Calculated properties

Ta<sub>5</sub>WNb<sub>2</sub>C<sub>6</sub> (Pm, monoclinic) was studied in PET-OMat-S (machine-learned potential), where its E<sub>f</sub> equals -0.47 eV per atom.
AgHF<sub>2</sub> (R-3m, rhombohedral) was studied in SevenNet-l3i5 (machine-learned potential), where its E<sub>f</sub> equals -1.33 eV per atom.
Within DFT (PBE), ordered HfGe<sub>0.5</sub>Si<sub>1.5</sub> (C2, monoclinic) (remark: doubtful: it includes the strain energy of another functional's geometry) is found to have an E<sub>f</sub> of -0.47 eV per atom.
Ca<sub>4</sub>Mg<sub>3</sub>PbGe<sub>4</sub> (P-43m, cubic) was studied in r2SCAN meta-GGA, where its E<sub>f</sub> equals -0.49 eV per atom.